r²SCAN+rVV10 run on SbOF (antimony(III) oxyfluoride) in P4₁ finished: density = 5.16 g/cm³, cohesive energy = 4.07 eV/atom
r²SCAN run on Lu2RuZn in P4/mmm finished: density = 11.02 g/cm³, energy above competing phases = 28 meV/atom, cohesive energy = 4.57 eV/atom, states at Fermi level = 0.62 per eV per atom
r²SCAN run on Lu₂Pd₂In in P4/mbm finished: density = 10.82 g/cm³, energy above competing phases = -14 meV/atom, cohesive energy = 4.76 eV/atom, states at Fermi level = 0.45 per eV per atom
r²SCAN run on Sc₂AsS in R-3m finished: density = 4.26 g/cm³, energy above competing phases = 7 meV/atom, states at Fermi level = 0.38 per eV per atom
PBEsol run on RbCd₄SnAs₂ in R-3m finished: density = 6.08 g/cm³, states at Fermi level = 0.19 per eV per atom
r²SCAN run on CsAlS₂ in C2/c finished: density = 2.96 g/cm³
r²SCAN+rVV10 run on Cs₃SbS₃ in P2₁3 finished: density = 3.84 g/cm³, energy above competing phases = -84 meV/atom, cohesive energy = 3.24 eV/atom
r²SCAN+rVV10 run on Ba₂Ca₂Bi₂O in I4/mmm finished: density = 6.04 g/cm³, energy above competing phases = -37 meV/atom, cohesive energy = 4.21 eV/atom
r²SCAN run on ordered Hf₀.₅Ti₀.₅Ru in Fm-3m finished: density = 11.35 g/cm³, energy above competing phases = 35 meV/atom, cohesive energy = 6.73 eV/atom, states at Fermi level = 0.16 per eV per atom
r²SCAN run on TlBa2TeO6 in I4/m finished: density = 7.41 g/cm³, energy above competing phases = 14 meV/atom, cohesive energy = 4.53 eV/atom, states at Fermi level = 0.12 per eV per atom
r²SCAN+rVV10 run on EuZnCl4 in I41/a finished: density = 4.07 g/cm³, cohesive energy = 3.69 eV/atom
r²SCAN+rVV10 run on NiBi6Br in Cm finished: density = 9.23 g/cm³, energy above competing phases = 40 meV/atom, cohesive energy = 2.81 eV/atom, states at Fermi level = 0.27 per eV per atom
r²SCAN run on RuRh3As12 in R-3 finished: density = 7.09 g/cm³, energy above competing phases = 14 meV/atom, cohesive energy = 4.01 eV/atom, states at Fermi level = 0.32 per eV per atom
r²SCAN run on PbNbSe₂ in P6₃/mmc finished: density = 7.70 g/cm³, energy above competing phases = -13 meV/atom, cohesive energy = 4.41 eV/atom, states at Fermi level = 0.45 per eV per atom
r²SCAN run on YbGa₂ in P6/mmm finished: density = 8.47 g/cm³, energy above competing phases = 37 meV/atom, cohesive energy = 3.20 eV/atom, states at Fermi level = 0.67 per eV per atom
r²SCAN+rVV10 run on In6Te2Se7 in Cm finished: density = 5.74 g/cm³, energy above competing phases = 9 meV/atom, cohesive energy = 3.26 eV/atom
r²SCAN run on NaLaS₂ (sodium lanthanum sulfide) in P6₃/mmc finished: density = 3.58 g/cm³, cohesive energy = 4.83 eV/atom
r²SCAN run on thallium indium disulfide-III finished: density = 6.59 g/cm³, energy above competing phases = -34 meV/atom, cohesive energy = 3.30 eV/atom
r²SCAN+rVV10 run on La₂RhBi₄ in P-4m2 finished: density = 9.59 g/cm³, energy above competing phases = 80 meV/atom, cohesive energy = 4.26 eV/atom, states at Fermi level = 0.82 per eV per atom
r²SCAN run on ordered Cs₀.₅Rb₀.₅S₄ in C2 finished: density = 2.13 g/cm³, energy above competing phases = 62 meV/atom, cohesive energy = 2.96 eV/atom
r²SCAN run on KZnGe in P4/nmm finished: density = 3.89 g/cm³, cohesive energy = 2.17 eV/atom, states at Fermi level = 0.457 per eV per atom
r²SCAN run on BaSr₂SiO in Imma finished: density = 4.30 g/cm³, energy above competing phases = 49 meV/atom, cohesive energy = 4.05 eV/atom
r²SCAN run on PaSbO4 in I41/amd finished: density = 8.74 g/cm³, cohesive energy = 6.09 eV/atom
PBEsol run on ScTiN₂ in I4₁/amd finished: density = 4.97 g/cm³, states at Fermi level = 0.32 per eV per atom